DFT results

r²SCAN+U gives Sr2UNpO6 (space group P21/c) a heat of formation of -3.4 eV per atom.
r²SCAN+rVV10 predicts that Tl2AgU2Te6 (space group C2/m) has a heat of formation of -0.6 eV per atom.